Simulation summary

[r²SCAN+rVV10] K2CaYbBi2 (space group P-4m2): K 3p electron count per atom (filled states) = 6.0, occupied K 3p band center relative to the valence band maximum = -15.86 eV, Yb 5d electron count per atom (filled states) = 1.5, Yb 4f electron count per atom (filled states) = 13.9, occupied Yb 4f band center relative to the valence band maximum = -0.03 eV, Bi 6s electron count per atom (filled states) = 1.7
[r2SCAN meta-GGA] Ca4Pt3Ge (space group Pmm2): 3d-projected local density of states at the Fermi level per eV per calcium atom = 0.30, 5d-projected local density of states at the Fermi level per eV per platinum atom = 0.19, 4s-projected local density of states at the Fermi level per eV per germanium atom = 0.017, 4p-projected local density of states at the Fermi level per eV per germanium atom = 1.08
[r2SCAN meta-GGA] V3Zn3N (space group Fd-3m): abs(CQ) for N = 0.040 MHz, highest-frequency N NQR line = 0.030 MHz
[r²SCAN+U] NaNi(SO4)F (space group C2/c): mean Bader atomic volume of sodium = 8.3 Å³, mean Bader atomic volume of nickel = 8.8 Å³, mean Bader atomic volume of sulfur = 3.4 Å³, mean Bader atomic volume of oxygen = 14.4 Å³, mean Bader atomic volume of fluorine = 12.4 Å³
[r²SCAN+U shifted to the HSE06 gap] Tl2WCl2F4 (space group C2/m): refractive index n for 589 nm light polarised at 25° to the c axis = 1.93, refractive index at 589 nm for light polarized along b = 1.98, index of refraction at 589 nm along a principal axis tilted 21° from a = 2.03
[r²SCAN+rVV10] Sc(NH3)Cl3 (space group P-1): elastic tensor component C24 = -2.8 GPa, elastic tensor component C25 = -2.6 GPa, elastic tensor component C26 = 4.2 GPa, elastic tensor component C34 = 0.1 GPa, elastic tensor component C35 = -5.4 GPa, elastic tensor component C36 = 1.3 GPa
[r2SCAN meta-GGA] BaYAg10 (space group Pmmm): density of electronic states at εF = 0.47 per eV per atom
[r2SCAN meta-GGA] SrMg2InSi (space group I4mm): optical reflectivity R at 450 nm = 47 %, optical reflectivity R at 550 nm = 53 %, optical reflectivity R at 633 nm = 54 %, optical reflectivity R at 650 nm = 53 %
[r2SCAN meta-GGA] KNaLaBiO5 (space group P4/nmm): principal EFG component Vzz at the Bi site = -3.90 ×10²¹ V/m², bismuth electric field gradient (EFG) asymmetry parameter = 0.00, abs(CQ) for Bi = 39.8 MHz, highest-frequency Bi NQR line = 6.64 MHz
[r²SCAN+rVV10] BiCuPdTe3 (space group P2_12_12_1): electron density-of-states effective mass = 0.62 m_e, effective density of states in the conduction band at 300 K = 1.2e+19 cm⁻³, energy separation between the two lowest conduction bands = 0.00 eV, hole mass = 0.78 m_e, valence-band density-of-states effective mass = 3.1 m_e, effective density of states for holes at T = 300 K = 1.4e+20 cm⁻³
[r²SCAN shifted to the HSE06 gap] K2BiUO6 (space group P4/m): calculated energy difference ΔE (absorption onset minus band gap) = 0.22 eV, direct absorption edge (α = 10 μm⁻¹) = 3.33 eV, direct-transition absorption coefficient α(589 nm) = 0.83 per μm, η_max of an ideal 0.5 μm thick solar cell (direct transitions only) = 11.8 %
[r²SCAN+rVV10 shifted to the HSE06 gap] NaGdTe4 (space group P4/nbm): RI (long-wavelength limit) = 3.30, high-frequency dielectric constant ε∞ = 10.9, n(589 nm) = 4.17, birefringence Δn at long wavelengths = 1.018, birefringence Δn at 589 nm = 2.064, direct absorption edge (α = 1 μm⁻¹) = 1.60 eV